Calculated properties

formula & space group & system & functional & remark & result & measured \\
\hline
ZrSi3O8 & C2 & - & PBEsol & doubtful & hole mass (harmonic mean over directions) 2.250 m_e & - \\
Sn2GeSi4 & R3m & -0.5% biaxial strain in the (0001) plane & PBE & - & volume 24.7 Å³/atom & - \\
Hg2MgSe2Te & Immm & - & PBE & - & density of states within about 0.2 eV of the Fermi level 0.361 states/eV per atom & - \\
indium aluminum nitride InAl5N6 & P3m1 & +3.6% shear strain between [1-100] and [11-20] & PBEsol & - & mean distance to the nearest neighbour 1.907 Å; shortest distance from Al to its first shell of neighbours 1.876 Å; longest distance from Al to its first shell of neighbours 1.931 Å & - \\
Hf-Au-Al compound HfAuAl & F-43m & - & PBEsol & - & Poisson's ratio (Hill average) 0.300; longitudinal speed of sound in a polycrystal 4.460 km/s; transverse speed of sound in a polycrystal 2.385 km/s; elastic Debye temperature 292.3 K & - \\
SiGe15 & P3m1 & - & PBEsol & - & volume 22.7 Å³/atom & - \\
Sn3SiC4 & Amm2 & Imm2 order & HSE06 & doubtful: it includes the strain energy of another functional's geometry & energy relative to the P-43m order 34.19 meV/atom & - \\
Nb3Co3SnGeSi2 & Pm & - & r2SCAN & - & lattice constant a 6.153 Å; lattice constant b 3.596 Å; lattice constant c 6.993 Å; density 7.547 g/cm³; mean distance to the nearest neighbour 2.382 Å; β of the conventional cell 91.16 ° & - \\
lanthanum scandium nitride LaSc3N4 & Cmmm & on the lattice of YSc3N4 & PET-OMAD-S (machine-learned potential) & - & bulk modulus 222 GPa & - \\
WMoSe4 & P21/m & - & rev-vdW-DF2 & doubtful: it includes the strain energy of another functional's geometry & formation energy -0.51 eV/atom & - \\
BiGaSe2Te & - & sheet, on the lattice of BiSbSe2Te & revPBE & - & work function 5.44 eV & - \\
ZnSc2SiO6 & I4/m & - & MACE-MPA-0 (machine-learned potential) & - & volume 10.0 Å³/atom & - \\
W-Co-Al compound WCo2Al & Fm-3m & spins alternating (001) planes & PBE & - & density of states within about 0.4 eV of the Fermi level 0.840 states/eV per atom; largest spin moment on one atom 0.815 μB; energy relative to the ferromagnetic start 7.48 meV per Co atom & - \\
GeHf2N4 & P21/m & - & PET-MAD-S 1.6 (machine-learned potential) & - & lowest optical phonon at the zone centre (negative if imaginary) 69.65 cm⁻¹ & - \\
GeTi3O8 & C2 & - & PBE & - & mean distance from the Ti site to its 4 nearest neighbours 1.813 Å & - \\
titanium platinum palladium silicide Ti2PtPdSi4 & Pm & - & PBE & - & formation energy -0.50 eV/atom & - \\
AgGaSeS & I212121 & -3% biaxial strain in the (001) plane & r2SCAN & - & longest distance from S to its first shell of neighbours 2.502 Å; strain normal to the (001) plane 4.347 % & - \\
AgHF2 (silver hydrogen fluoride) & R-3m & - & PBEsol+D3(BJ) & - & formation energy -1.19 eV/atom & - \\
diamond-cubic germanium & - & - & PBE & - & shear modulus (Hill average) 43.37 GPa; Young's modulus (Hill average) 103.8 GPa; elastic constant C11 101.2 GPa; elastic constant C12 35.05 GPa; elastic constant C44 52.02 GPa; Poisson's ratio (Hill average) 0.197 & shear modulus 55 GPa (polycrystal, 298 K), Young's modulus 138 GPa, C11 128.8 GPa (300 K), C12 48 GPa (cubic, single crystal, 298 K), C44 68.3 GPa (single crystal, 300 K), Poisson's ratio 0.28 \\
magnesium cadmium telluride MgCdTe2 & P3m1 & - & PBE & - & density 4.600 g/cm³; mean distance to the nearest neighbour 2.833 Å; lattice constant a 4.643 Å; lattice constant c 7.577 Å; mean distance from the Te site to its 4 nearest neighbours 2.843 Å & - \\
tantalum niobium oxide TaNbO5 & Pmn21 & - & SevenNet-0 (machine-learned potential) & - & volume 14.4 Å³/atom & - \\
SnGeSi4N8 & Pm & +1% biaxial strain in the (001) plane & PBE & - & longest distance from Ge to its first shell of neighbours 1.910 Å; strain normal to the (001) plane -0.721 % & - \\
WPI & - & two-dimensional structure, on the lattice of WPBr & PET-OMat-S (machine-learned potential) & without LO-TO splitting & highest zone-center phonon 324 cm-1 & - \\
yttrium scandium nitride YSc6N7 & C2/m & +2% biaxial strain in the (010) plane & PBEsol & - & energy relative to the unstrained cell 12.67 meV/atom; mean in-plane stress, positive in tension 8.658 GPa & - \\